## Pb3 Se1 Sn3 Te5 [P2/m, no. 10], In substituting for Pb (next to 6 Te), 1-in-6 replacement
LDA results
computed gap between filled and empty levels: 0.000 eV

## anatase TiO₂ [I4₁/amd, no. 141], H substituting for O, 5% H substitution
r2SCAN results
lattice constant a: 3.793 Å
lattice constant c: 9.513 Å
mean distance from the doped site to its 3 nearest neighbours: 2.046 Å
change in volume per atom: 0.077 %

## stannite CuZn₂InS₄
PBEsol results
computed widest gap near the Fermi level: 0.781 eV
computed gap between filled and empty levels: 0.781 eV

## ordered NbAs₀.₂₅P₀.₇₅ [Cm, no. 8], neutral Nb vacancy (site 1 of 8), calculated in a cell of 32 atoms
HSE06 results
density of states within about 0.4 eV of the Fermi level: 0.326 states/eV per atom

## CeNi2P2 [I4/mmm], (100) surface, 5.8 Å film
HSE06 results
computed band gap: 0.00 eV

## Ni3Bi2Te2, (001) film, about 12 Å thick (on the ordered crystal's own axes), with As for the outermost Bi
PBEsol results
work function: 4.74 eV

## ordered In₀.₇₅Ga₀.₂₅Se [Pm, no. 6]
LDA results
remark: doubtful: the gap is so narrow that the bands may be inverted
hole mass (harmonic mean over directions): 0.083 m_e

## Sr2Au4Ge3As [P-4m2], neutral Au vacancy (site 1 of 3), 30-atom cell
HSE06 results
density of states within about 0.4 eV of the Fermi level: 0.335 states/eV per atom

## Ge3 S4 Se8 Sn3, freestanding sheet
WC results
hole mass (harmonic mean over directions): 0.354 m_e

## Hf1 O3 Pb1 [R3m, no. 160], neutral Pb vacancy, supercell size: 35 atoms, reference: pure elements
PBEsol results
defect formation energy: 4.59 eV

## As2 In6 N3 P1 [P3m1, no. 156], Mg substituting for In (site 1 of 6), 1-in-18 replacement
HSE06 results
substitution energy: -0.45 eV

## Hf2 Pd1 Sb3 [P-4m2, no. 115], Zn substituting for Pd, 1-in-4 replacement
HSE06 results
remark: doubtful: it includes the strain energy of another functional's geometry
substitution energy: 0.60 eV